{"compound": "Mo(110) surface reaction step MoO2Br2(s) + Si(CH3)3(s) → MoO2Br(s) + SiBr(CH3)3(s), with (s) denoting an adsorbed surface species", "method": "r2SCAN+rVV10//rev-vdW-DF2", "remark": "this method puts whole depositions too far uphill", "surface reaction energy ΔE, each adsorbate in its own cell [eV]": 1.69}
{"compound": "breakdown of RuO(C2H5)F3 already adsorbed on ruthenium (0001) into RuOF3* and C2H5*", "method": "r2SCAN+rVV10//rev-vdW-DF2", "remark": "this method puts whole depositions too far uphill", "surface reaction energy ΔE, each adsorbate in its own cell [eV]": -0.22}